Computed values

Crystal & Symmetry & Method & Real dielectric function ε$_{1}$(633 nm) & Imaginary part of the relative permittivity at 633 nm \\
\hline
Y$_{8}$As$_{3}$PSe$_{4}$ & R$\bar{3}$m, no. 166 & DFT-r2SCAN & 2.6 & 1.2 \\